* Mg3CdTe4 in P-43m, Ru on Mg's site, an ordered alloy: DD-RSH-CAM distance from the Ru atom to its nearest neighbour, Te (charge +2) 2.52 Å, displacement of the Ru atom from the lattice site (charge +2) 0.02 Å, distance from the Ru atom to its nearest neighbour, Te (charge +1) 2.71 Å, displacement of the Ru atom from the lattice site (charge +1) 0.00 Å, distance from the Ru atom to its nearest neighbour, Te (charge 0) 2.78 Å, displacement of the Ru atom from the lattice site (charge 0) 0.00 Å